First-principles data

ωB97X-D3(BJ) gives the gas-phase protolysis Ir(CH2CHCHCH2)Cp + HCl → Ir(CH2CHCHCH2)Cl + CpH a Ir-Cl distance (new bond in the first product) of 2.23 Å, a Ir-Cl Mayer bond order (new bond in the first product) of 0.97, a Hirshfeld charge on the Ir in the first product of 0.16 e, a H-C distance (new bond in the second product) of 1.11 Å and a H-C Mayer bond order (new bond in the second product) of 0.92.